When AuInSn (F-43m, cubic) is calculated with PET-OMat-S (machine-learned potential), the incompressibility is 51 GPa.
We ran MACE-MPA-0 (machine-learned potential) on B6Sb (R-3m, rhombohedral) and found that its incompressibility is 172 GPa.